First-principles data

r2SCAN meta-GGA predicts that Fe4Ir2GaSi (space group P-4m2) has a single-crystal elastic constant C13 of 198.5 GPa, a single-crystal elastic constant C33 of 234.3 GPa, a single-crystal elastic constant C44 of 127.7 GPa, a largest atomic spin magnetic moment of 3.024 μ_B, an isotropic Poisson ratio (VRH) of 0.370 and a polycrystalline longitudinal sound velocity of 4.973 km/s.
OFR2 gives NbAuGa (space group P-6m2) a V/N of 16.4 A^3/atom.
PET-OMat-S (machine-learned potential) predicts that Ta2NiSi2 (space group P4/mbm) has a single-crystal elastic constant C44 of 144.2 GPa, an isotropic Poisson ratio (VRH) of 0.298, a polycrystalline longitudinal sound velocity of 5.384 km/s, an isotropic aggregate VS of 2.888 km/s and a Debye temperature derived from elastic moduli of 394.8 K.
r²SCAN+D3(BJ) gives C16H11N3 (space group P-1) (at 1 GPa) a calculated min. direct gap of 1.857 eV.
r2SCAN meta-GGA gives Nb3Co3Pt2 (space group Pmm2) (remark: doubtful) a V/N of 14.9 A^3/atom.
PBEsol+DMFT predicts that MoFe2Pt (space group I-4m2) has a max. long-lived d moment (PM state) of 1.361 μ_B, a highest instantaneous on-site magnetic moment of the d electrons of 2.175 μ_B and a QP mass enhancement of 2.498.
SevenNet-l3i5+D3(BJ) (machine-learned potential) gives Sc2InB2N5 (space group P-1) a polycrystalline shear modulus in the Voigt-Reuss-Hill approximation of 78.76 GPa, a VRH Young's modulus of 205.3 GPa, an isotropic Poisson ratio (VRH) of 0.304, a polycrystalline longitudinal sound velocity of 7.713 km/s, an isotropic aggregate VS of 4.096 km/s and a Debye temperature derived from elastic moduli of 622.6 K.
PET-OMat-S (machine-learned potential) gives Cu2ZrTe3 (space group P2_1/m) (remark: doubtful: it includes the strain energy of another functional's geometry) a formation energy per atom of -0.51 eV/atom.